| Crystal | Space group | Theory | Remark | Highest-frequency Γ mode without LO–TO splitting [cm⁻¹] |
|---|---|---|---|---|
| TaWMo2 | P4/mmm | DFT (PBEsol) | without LO-TO splitting | 263 |
| CuBiSeTe | R-3m | SevenNet-0+D3(BJ) (machine-learned potential) | without LO-TO splitting | 175 |
| In2Al3Sb5 | Imm2 | DFT (PBEsol) | without LO-TO splitting | 312 |
| Pd3Au4Cu | C2/m | DFT (PBEsol) | without LO-TO splitting | 199 |
| Ta8Rh | I4/mmm | DFT (PBEsol) | without LO-TO splitting | 173 |
| YScPd4Sn2 | R-3m | PET-OMAD-S (machine-learned potential) | without LO-TO splitting | 230 |
| Zr2PtNi2 | P4/mbm | DFT (PBEsol) | without LO-TO splitting | 277 |
| MgRuGa | Amm2 | PET-MAD-S 1.6 (machine-learned potential) | without LO-TO splitting | 358 |
| TiNb3C2P2 | P3m1 | MACE-MPA-0 (machine-learned potential) | without LO-TO splitting | 537 |
| Pd3Au2In2Sn | R3m | PET-OMAD-S (machine-learned potential) | without LO-TO splitting | 208 |
| Ta3Se4 | P63/m | PET-OMat-S (machine-learned potential) | without LO-TO splitting | 254 |
| MgRhCoSi | F-43m | MACE-MPA-0 (machine-learned potential) | without LO-TO splitting | 354 |
| YScFe2CGe2 | Cm | DFT (PBEsol) | without LO-TO splitting | 923 |
| Co2CuAl3 | P4/mmm | r2SCAN meta-GGA | without LO-TO splitting | 395 |
| La3Co2Ni4 | C2/m | PET-OMat-S (machine-learned potential) | without LO-TO splitting | 262 |
| Sc2CoAs | Amm2 | DFT (PBEsol) | without LO-TO splitting | 268 |
| BaIn3Bi2 | C2/m | r2SCAN meta-GGA | without LO-TO splitting | 144 |
| Ti4In2C | I4_1/amd | PET-OMat-S (machine-learned potential) | without LO-TO splitting | 652 |
| CaAg2Se2 | P-3m1 | DFT (PBEsol) | without LO-TO splitting | 190 |
| Sr2ZnNBi | P2_1/m | PET-MAD-S 1.6+D3(BJ) (machine-learned potential) | without LO-TO splitting | 622 |
| InAl3As2Sb2 | P3m1 | MACE-MPA-0 (machine-learned potential) | without LO-TO splitting | 313 |
| LaRuNiAs2 | P4/nmm | PET-OMat-S (machine-learned potential) | without LO-TO splitting | 242 |
| Ra2CaSeO6 | Fm-3m | DFT (PBEsol) | without LO-TO splitting | 671 |
| Tl2Pb2Se3 | C2/m | DFT (PBEsol) | without LO-TO splitting | 152 |